DFT results

Task: estimate the rev-vdW-DF2//r²SCAN+rVV10 result for the reaction Sn(SCH3)* + F* + CH3SH(g) → Sn(SCH3)2* + HF(g) at a top Sn atom (originally bonded to 5 O and 1 F) on surface-fluorinated rutile-type SnO₂(110) with an areal F density of 9.3 nm⁻² (1.29 nm^2 surface supercell) (remark: not checked against measurements; a state may be metastable; a structure isn't fully relaxed; its electronic state is in doubt; sensitive to the slab's thickness).
Answer: ligand uptake energy (negative = exothermic) 1.65 eV

Task: estimate the r²SCAN+rVV10 result for the reaction Zr(CH3CN)* + CH3CN(g) → Zr(CH3CN)2* at a top Zr atom (originally bonded to 6 F; already out on the surface, 6.4 Å from its lattice site) on ZrO₂(1̄11) (monoclinic, fluorinated surface, 18.0 F/nm²) (reconstructed surface, 1.33 nm² cell) (remark: not checked against measurements; a state may be metastable; includes a rearrangement of the surface; the surface has many rebuilt forms, and lower ones may exist; the surface is metastable, as it has a lower form).
Answer: ligand uptake energy (negative = exothermic) -1.46 eV

Q: What does r²SCAN+rVV10 give for the reaction Sc(tfac)2* + F* + Htfac(g) → Sc(tfac)3* + HF(g) (tfac = trifluoroacetylacetonate) at a top Sc atom (originally bonded to 5 F) on ScF3(100) at its fivefold site (1.62 nm² cell) (remark: not checked against measurements; a state may be metastable; crowded by its periodic images; includes a rearrangement of the surface)?
A: The ligand uptake energy (negative = exothermic) is 1.51 eV.

Q: What does ωB97M-V//r²SCAN+rVV10 give for the reaction Hf* + F* + H(Me2amd)(g) → Hf(Me2amd)* + HF(g) (Me2amd = N,N'-dimethylacetamidinate) at a top Hf atom (originally bonded to 6 F) on (1̄11) surface of HfF₄ (1.78 nm^2 surface supercell) (remark: not checked against measurements)?
A: The ligand uptake energy (negative = exothermic) is -0.63 eV.

Task: estimate the r²SCAN+rVV10 result for the reaction Al* + F* + HCOOH(g) → Al(HCOO)* + HF(g) at a top Al atom (originally bonded to 5 F) on (112̄0) surface of α-AlF₃ (1.39 nm^2 surface supercell) (remark: not checked against measurements).
Answer: ligand uptake energy (negative = exothermic) -0.91 eV

Task: estimate the rev-vdW-DF2//r²SCAN+rVV10 result for the reaction Al(SCH3)* + F* + CH3SH(g) → Al(SCH3)2* + HF(g) at a top Al atom (originally bonded to 3 F and 3 O) on fluorinated α-Al2O3(0001), with 10.2 F per nm² (in a rebuilt form of the surface, 1.37 nm² cell) (remark: not checked against measurements; the surface has many rebuilt forms, and lower ones may exist).
Answer: ligand uptake energy (negative = exothermic) 0.53 eV

Task: estimate the HSE06-D3(BJ)//r²SCAN+rVV10 result for the reaction Ni* + F* + HCOOH(g) → Ni(HCOO)* + HF(g) at a top Ni atom (originally bonded to 5 F) on NiF2(110) (1.20 nm² cell) (remark: not checked against measurements).
Answer: ligand uptake energy (negative = exothermic) -0.67 eV

Q: What does rev-vdW-DF2//r²SCAN+rVV10 give for the reaction Mg(acnac)* + F* + Hacnac(g) → Mg(acnac)2* + HF(g) (acnac = 4-iminopent-2-en-2-olate) at a top Mg atom (originally bonded to 5 F) on (110) surface of MgF₂ (1.58 nm^2 surface supercell) (remark: not checked against measurements; a state may be metastable)?
A: The ligand uptake energy (negative = exothermic) is 1.27 eV.

Q: What does ωB97M-V//r²SCAN+rVV10 give for the reaction La* + Cl* + H2O(g) → La(OH)* + HCl(g) at a top La atom (originally bonded to 8 Cl) on (101̄0) surface of LaCl₃ (1.96 nm^2 surface supercell) (remark: not checked against measurements)?
A: The ligand uptake energy (negative = exothermic) is 0.37 eV.

Task: estimate the ωB97M-V//r²SCAN+rVV10 result for the reaction Zn* + F* + Al(CH3)3(g) → Zn(CH3)* + AlF(CH3)2(g) at a top Zn atom (originally bonded to 5 F) on (101) surface of ZnF₂ (1.32 nm^2 surface supercell) (remark: not checked against measurements).
Answer: ligand uptake energy (negative = exothermic) -0.08 eV

Q: What does r²SCAN+rVV10 give for the reaction Ag* + Cl* + H(Me2amd)(g) → Ag(Me2amd)* + HCl(g) (Me2amd = N,N'-dimethylacetamidinate) at a top Ag atom (originally bonded to 4 Cl) on AgCl(100) (1.81 nm² cell) (remark: not checked against measurements; the whole slab distorted, so it may not be the real surface)?
A: The ligand uptake energy (negative = exothermic) is 0.50 eV.

Q: What does rev-vdW-DF2//r²SCAN+rVV10 give for the reaction Ba(CH3)* + F* + CH4(g) → Ba(CH3)2* + HF(g) at a top Ba atom (originally bonded to 7 F) on BaF2(111) (1.48 nm² cell) (remark: not checked against measurements)?
A: The ligand uptake energy (negative = exothermic) is 3.13 eV.